Simulation summary

a (111)-oriented SrTiO3/CaHfO3 perovskite superlattice (1 and 1 cation planes in turn, stress-free) was studied in LDA (remark: not checked against measurements), where its total energy minus the combined energy of 0.5 SrTiO3 and 0.5 CaHfO3, each in the perovskite structure equals 129.9 meV per formula unit.